α-AlLiO2, -1% biaxial strain in the (0001) plane by PBE -> relative change in the (0001) interplanar spacing 0.217 %
ordered MoSe0.5Te1.5 [P3m1], +0.75% biaxial strain in the (0001) plane by rev-vdW-DF2 -> relative change in the (0001) interplanar spacing -0.370 %
LaLuO3 [P3m1], +1.6% biaxial strain in the (0001) plane by PBEsol -> relative change in the (0001) interplanar spacing -1.848 %
ordered InP0.5As0.5 [P3m1], +1% biaxial strain in the (0001) plane by r²SCAN -> relative change in the (0001) interplanar spacing -0.572 %
α-Si3N4, +1% biaxial strain in the (0001) plane by PBE -> relative change in the (0001) interplanar spacing -0.530 %
SnCdCu2O4 [P-3m1], -0.75% biaxial strain in the (0001) plane by PBEsol -> relative change in the (0001) interplanar spacing 0.570 %
Mn2SrAs2 [P-3m1], -0.8% biaxial strain in the (0001) plane by PBE -> relative change in the (0001) interplanar spacing 0.436 %
PtIrO4 [P-3m1], +1.6% biaxial strain in the (0001) plane by PBE+D3(BJ) -> relative change in the (0001) interplanar spacing -1.841 %
Cu3Ni [R-3m], +0.5% biaxial strain in the (0001) plane by PBE (remark: doubtful) -> relative change in the (0001) interplanar spacing -0.452 %
Ta3Ti3C4Si2 [P3m1], -1.6% biaxial strain in the (0001) plane by PBE -> relative change in the (0001) interplanar spacing 1.618 %
calcite (CaCO3), +1.6% biaxial strain in the (0001) plane by r²SCAN -> relative change in the (0001) interplanar spacing -2.192 %
Ni3Co2Si10 [R-3m], -0.8% biaxial strain in the (0001) plane by PBEsol -> relative change in the (0001) interplanar spacing 0.527 %
V2HfC2Si [P3m1], -1.2% biaxial strain in the (0001) plane by PBE -> relative change in the (0001) interplanar spacing 1.205 %
TiBiFe2O6 [R3], +3% biaxial strain in the (0001) plane by PBEsol -> relative change in the (0001) interplanar spacing -3.755 %
ordered In0.5Ga0.5AlO3 [R3], +1.6% biaxial strain in the (0001) plane by PBE -> relative change in the (0001) interplanar spacing -1.020 %
ordered In0.2Ga0.4Al0.4Sb [R3m], -2% biaxial strain in the (0001) plane by PBE -> relative change in the (0001) interplanar spacing 1.007 %